{"compound": "tetragonal PbClI", "space_group": "P4/nmm, #129", "method": "mBEEF", "remark": "doubtful: it includes the strain energy of another functional's geometry", "formation energy [eV atom⁻¹]": -0.96}
{"compound": "LuBiO2", "space_group": "R-3m", "method": "DFT-PBEsol", "formation energy [eV atom⁻¹]": -2.45}
{"compound": "tetragonal CuSn3O4", "space_group": "I4mm, #107", "method": "HSE06+D3(BJ)", "remark": "doubtful: it includes the strain energy of another functional's geometry", "formation energy [eV atom⁻¹]": -1.09}
{"compound": "tetragonal Hf4Ta3MoNb4", "space_group": "I4mm, #107", "method": "DFT-PBEsol", "formation energy [eV atom⁻¹]": 0.04}
{"compound": "cubic YSc3Al4", "space_group": "Im-3m, #229", "method": "SevenNet-0 (machine-learned potential)", "formation energy [eV atom⁻¹]": -0.45}
{"compound": "monoclinic SrCF", "space_group": "C2/m, #12", "method": "DFT-r2SCAN", "formation energy [eV atom⁻¹]": -2.22}
{"compound": "hexagonal CrMo2CN2", "space_group": "P-6m2, #187", "method": "DFT-PBEsol", "formation energy [eV atom⁻¹]": -0.48}
{"compound": "orthorhombic LaCrCl3F3", "space_group": "Fmm2, #42", "method": "optPBE-vdW", "formation energy [eV atom⁻¹]": -2.68}
{"compound": "hexagonal HfTiGe", "space_group": "P-62m, #189", "method": "DFT-r2SCAN", "formation energy [eV atom⁻¹]": -0.76}
{"compound": "hexagonal Ti6Ga2As", "space_group": "P-62m, #189", "method": "PET-OMAD-S (machine-learned potential)", "formation energy [eV atom⁻¹]": -0.58}
{"compound": "Cu2CdSiTe4", "space_group": "Aem2", "method": "DFT-r2SCAN", "formation energy [eV atom⁻¹]": -0.15}
{"compound": "orthorhombic SrGaP", "space_group": "Pnma, #62", "method": "DFT-PBEsol", "formation energy [eV atom⁻¹]": -0.83}
{"compound": "tetragonal Sr2Pt4NiGe3", "space_group": "P-4m2, #115", "method": "optB86b-vdW", "formation energy [eV atom⁻¹]": -0.71}
{"compound": "Pb6Sn2Te5S3", "space_group": "Cm", "method": "DFT (LDA)", "remark": "doubtful: it includes the strain energy of another functional's geometry", "formation energy [eV atom⁻¹]": -0.43}
{"compound": "triclinic AgAuHgO4", "space_group": "P-1, #2", "method": "optB88-vdW", "remark": "doubtful: it includes the strain energy of another functional's geometry", "formation energy [eV atom⁻¹]": -0.39}
{"compound": "monoclinic CaYO2Cl", "space_group": "C2/m, #12", "method": "r2SCAN+D3(BJ)-ATM", "formation energy [eV atom⁻¹]": -3.43}
{"compound": "SrZnBiSb", "space_group": "I4/mmm", "method": "DFT-PBEsol", "formation energy [eV atom⁻¹]": -0.54}
{"compound": "rhombohedral Ba3La2Y2O9", "space_group": "R3, #146", "method": "DFT-r2SCAN", "formation energy [eV atom⁻¹]": -3.45}
{"compound": "tetragonal YTi2Ga2", "space_group": "I4/mmm, #139", "method": "DFT-HSE06", "remark": "doubtful: it includes the strain energy of another functional's geometry", "formation energy [eV atom⁻¹]": -0.52}
{"compound": "tetragonal TiCoNiZn", "space_group": "I-4m2, #119", "method": "SCAN+rVV10", "remark": "doubtful: it includes the strain energy of another functional's geometry", "formation energy [eV atom⁻¹]": -0.38}
{"compound": "monoclinic Ga6NSb3As2", "space_group": "Pm, #6", "method": "DFT-r2SCAN", "formation energy [eV atom⁻¹]": -0.13}
{"compound": "monoclinic CdZn4Se2Te3", "space_group": "Cm, #8", "method": "optB88-vdW", "remark": "doubtful: it includes the strain energy of another functional's geometry", "formation energy [eV atom⁻¹]": -0.54}
{"compound": "orthorhombic La2Au", "space_group": "Pnma, #62", "method": "PET-OMAD-S (machine-learned potential)", "formation energy [eV atom⁻¹]": -0.67}
{"compound": "tetragonal W2IrPt", "space_group": "P4/mmm, #123", "method": "OFR2", "remark": "doubtful: it includes the strain energy of another functional's geometry", "formation energy [eV atom⁻¹]": -0.24}